Calculated properties

Calculations on the $\mathrm{Cr_{Ni}}$ defect in Na$_2$NiO$_2$ (Cmc2$_1$, no. 36) (site fraction 1/6) with r²SCAN (remark: doubtful) yield a maximum local spin moment of 3.005 μ_B.
With MACE-MPA-0+D3(BJ) (machine-learned potential), we obtain for YSiTe$_3$ (P$\bar{3}$1m, no. 162) a lowest q = 0 optical phonon frequency ν$_{opt}$ (minus sign if imaginary) of 21.67 cm-1.
With r2SCAN+SOC, we obtain for the (110) surface of Nb8Au (I4/mmm) (13.7 Å film) an average DOS within approximately ±0.2 eV of the Fermi level of 1.087 states/eV per atom.
With r2SCAN+rVV10, we obtain for TaPt2 (Cmcm) a ΔH$_f$ of -0.81 eV per atom.
Calculations on the (001) facet of AuCuIn (I4/mmm, no. 139) (slab thickness = 20.4 Å) with HSE06 (remark: doubtful: it includes the strain energy of another functional's geometry) yield a surface energy γ of 0.71 J m-2.
Calculations on a 2D sheet of Ge$_2$O$_3$ with HSEsol yield a CBM depth below vacuum of 1.67 eV.
Calculations on Cd$_4$HgS$_2$Se$_3$ (Cm, no. 8) with BLYP+D3 yield a hole effective mass (harmonic mean over directions) of 0.141 m_e.
With PBEsol, we obtain for the $\mathrm{Ga_{Al}}$ defect in FeAlGe (P4/nmm, no. 129) (site fraction 1/8) an average DOS within approximately ±0.4 eV of the Fermi level of 0.650 states/eV per atom.
Calculations on Zr3S2Se4 (C2/m) with HSE06+D3(BJ) yield a calculated VBM–CBM gap of 1.07 eV.
Calculations on W substituting for Ta in Ta2RuCo5 (Cmmm) (1 in 8) with PBEsol yield an energy of substitution of 0.56 eV.
With r2SCAN+rVV10, we obtain for the neutral $\mathrm{V_{Te}}$ defect in CsAuTe$_2$Se (C2/c, no. 15) (relative to the pure elements, supercell of 40 atoms) a formation energy E$_f$ of 0.43 eV.
With r²SCAN, we obtain for the (11$\bar{2}$0) facet of CuCoS$_2$ (R$\bar{3}$m, no. 166) (slab thickness = 8.3 Å) a mean nearest-neighbour distance of 2.151 Å, an extent of the slab's atomic coordinates along the surface normal of 6.659 Å and a minimum interatomic distance of 2.125 Å.